Simulation summary

erbium ruthenium phosphide ErRu₂P₂ (I4/mmm) by r²SCAN -> principal EFG component Vzz at the Ru site 0.09 ×10²¹ V/m², Ru quadrupolar asymmetry parameter ηQ 0.00, size of the Ru NMR quadrupolar coupling CQ 1.00 MHz, highest Ru NQR frequency 0.301 MHz, principal EFG component Vzz at the P site 3.59 ×10²¹ V/m², P quadrupolar asymmetry parameter ηQ 0.00
Sc2(TeO3)3 (Pnma) by r²SCAN -> principal EFG component Vzz at the Sc site 2.05 ×10²¹ V/m², Sc quadrupolar asymmetry parameter ηQ 0.58, size of the Sc NMR quadrupolar coupling CQ 10.9 MHz, highest Sc NQR frequency 2.26 MHz
chromium titanium tantalum oxide CrTiTaO₆ (P-31c) by r2SCAN+U -> principal EFG component Vzz at the Cr site 0.40 ×10²¹ V/m², Cr quadrupolar asymmetry parameter ηQ 0.00, size of the Cr NMR quadrupolar coupling CQ 1.44 MHz, highest Cr NQR frequency 0.721 MHz, principal EFG component Vzz at the Ti site 1.63 ×10²¹ V/m², Ti quadrupolar asymmetry parameter ηQ 0.00
La2Rh4Bi3 (Cmce) by r²SCAN -> principal EFG component Vzz at the La site 8.34 ×10²¹ V/m², La quadrupolar asymmetry parameter ηQ 0.51, size of the La NMR quadrupolar coupling CQ 41.6 MHz, highest La NQR frequency 8.67 MHz
Sc3HfZn8 (P3m1) by r²SCAN -> principal EFG component Vzz at the Hf site 0.78 ×10²¹ V/m², Hf quadrupolar asymmetry parameter ηQ 0.00, size of the Hf NMR quadrupolar coupling CQ 63.4 MHz, highest Hf NQR frequency 13.6 MHz
BaPdGeSi2 (I4mm) by r²SCAN -> principal EFG component Vzz at the Ba site 1.72 ×10²¹ V/m², Ba quadrupolar asymmetry parameter ηQ 0.00, size of the Ba NMR quadrupolar coupling CQ 9.81 MHz, highest Ba NQR frequency 4.90 MHz, principal EFG component Vzz at the Ge site -4.45 ×10²¹ V/m², Ge quadrupolar asymmetry parameter ηQ 0.00
Rb2GdYSe4 (P-3m1) by r2SCAN+rVV10 -> principal EFG component Vzz at the Rb site -5.82 ×10²¹ V/m², Rb quadrupolar asymmetry parameter ηQ 0.00, size of the Rb NMR quadrupolar coupling CQ 18.8 MHz, highest Rb NQR frequency 9.40 MHz, principal EFG component Vzz at the Gd site 2.67 ×10²¹ V/m², Gd quadrupolar asymmetry parameter ηQ 0.02
intermetallic Zr₈Co₂Zn (C2/m) by r²SCAN -> principal EFG component Vzz at the Co site 3.22 ×10²¹ V/m², Co quadrupolar asymmetry parameter ηQ 0.61, size of the Co NMR quadrupolar coupling CQ 32.7 MHz, highest Co NQR frequency 6.74 MHz, principal EFG component Vzz at the Zn site -1.40 ×10²¹ V/m², Zn quadrupolar asymmetry parameter ηQ 0.25
AgZnGa (C2/m) by r²SCAN -> principal EFG component Vzz at the Ag site -4.50 ×10²¹ V/m², Ag quadrupolar asymmetry parameter ηQ 0.59, principal EFG component Vzz at the Zn site 1.29 ×10²¹ V/m², Zn quadrupolar asymmetry parameter ηQ 0.97, size of the Zn NMR quadrupolar coupling CQ 3.80 MHz, highest Zn NQR frequency 1.01 MHz
intermetallic SrAg₆Al₄ (P-6m2) by r²SCAN -> principal EFG component Vzz at the Sr site -2.10 ×10²¹ V/m², Sr quadrupolar asymmetry parameter ηQ 0.00, size of the Sr NMR quadrupolar coupling CQ 15.5 MHz, highest Sr NQR frequency 2.58 MHz
potassium thallium strontium bromide KTl₂SrBr₅ (Cmc2₁) by r2SCAN+rVV10 -> principal EFG component Vzz at the K site -2.05 ×10²¹ V/m², K quadrupolar asymmetry parameter ηQ 0.81, size of the K NMR quadrupolar coupling CQ 2.99 MHz, highest K NQR frequency 1.65 MHz, principal EFG component Vzz at the Sr site 1.67 ×10²¹ V/m², Sr quadrupolar asymmetry parameter ηQ 0.23
TlBaPS₄ (P2₁/m) by r2SCAN+rVV10 -> principal EFG component Vzz at the Tl site -4.11 ×10²¹ V/m², Tl quadrupolar asymmetry parameter ηQ 0.08, principal EFG component Vzz at the Ba site -6.17 ×10²¹ V/m², Ba quadrupolar asymmetry parameter ηQ 0.02, size of the Ba NMR quadrupolar coupling CQ 35.2 MHz, highest Ba NQR frequency 17.6 MHz